At the DFT-r2SCAN level, NiIr5Ga6 in P2/m shows a ⟨q_Bader⟩(Ni) of -0.10 e, a ⟨q_Bader⟩(Ir) of -0.95 e and a ⟨q_Bader⟩(Ga) of 0.80 e.

At the DFT-r2SCAN level, AgSO4·H2O in P-1 shows a ⟨q_Bader⟩(Ag) of 1.15 e, a ⟨q_Bader⟩(H) of 0.65 e, a ⟨q_Bader⟩(S) of 4.06 e and a ⟨q_Bader⟩(O) of -1.30 e.

According to r²SCAN+rVV10, TaMoTe4 in Pmn21 has a ⟨q_Bader⟩(Ta) of 1.21 e, a ⟨q_Bader⟩(Mo) of 0.53 e and a ⟨q_Bader⟩(Te) of -0.44 e.

At the DFT-r2SCAN level, TaNiPtCu in I-4m2 shows a ⟨q_Bader⟩(Ta) of 1.52 e, a ⟨q_Bader⟩(Ni) of -0.21 e, a ⟨q_Bader⟩(Pt) of -1.21 e and a ⟨q_Bader⟩(Cu) of -0.10 e.

According to r²SCAN+U, Cs2CrPu3O12 in C2/m has a ⟨q_Bader⟩(Cs) of 0.92 e, a ⟨q_Bader⟩(Cr) of 1.98 e, a ⟨q_Bader⟩(Pu) of 2.72 e and a ⟨q_Bader⟩(O) of -1.00 e.

At the DFT-r2SCAN level, La8RuPd2C in P2/m shows a ⟨q_Bader⟩(La) of 0.98 e, a ⟨q_Bader⟩(Ru) of -2.12 e, a ⟨q_Bader⟩(Pd) of -1.81 e and a ⟨q_Bader⟩(C) of -2.06 e.

At the r²SCAN+rVV10 level, C20H16Br2 in P-1 shows a ⟨q_Bader⟩(C) of -0.03 e, a ⟨q_Bader⟩(H) of 0.06 e and a ⟨q_Bader⟩(Br) of -0.20 e.

According to DFT-r2SCAN, MnRhTiSe4 in Cm has a ⟨q_Bader⟩(Mn) of 1.14 e, a ⟨q_Bader⟩(Rh) of 0.24 e, a ⟨q_Bader⟩(Ti) of 1.64 e and a ⟨q_Bader⟩(Se) of -0.75 e.